Simulation summary

| Compound | Case | Method | Remark | Core-level Zr 3d5/2 binding-energy shift (relative to the substrate's own line) [eV] | Initial-state part of the Zr 3d5/2 shift (relative to the substrate's own line) [eV] | Final-state (screening) part of the Zr 3d5/2 shift (relative to the substrate's own line) [eV] |
|---|---|---|---|---|---|---|
| bare, unpassivated (-111) surface of the monoclinic polymorph of ZrO2 | surface Zr atom (bonded to 5 O, and to O of the adsorbate; 1.0 Å below the adsorbate-free surface's top heavy atom) beside intact adsorbed acetone, θ = 0.75 nm⁻² | r2SCAN ΔSCF on r2SCAN+rVV10 geometries | its lab check passed, but had no case like this; a bond of the surface opens; less sure for a transition metal in a compound | -0.28 | -0.45 | 0.17 |